DFT results

Ni30Al45C25 (amorphous), quenched from the melt by PBEsol (remark: some light atoms bonded to each other; not fully relaxed; a learned potential made the glass) -> typical distance from C to the nearest C 1.40 Å, typical distance from C to the nearest Ni 1.99 Å, typical distance from C to the nearest Al 2.04 Å, typical distance from Ni to the nearest Ni 2.51 Å, typical distance from Ni to the nearest Al 2.38 Å, typical distance from Al to the nearest Al 2.69 Å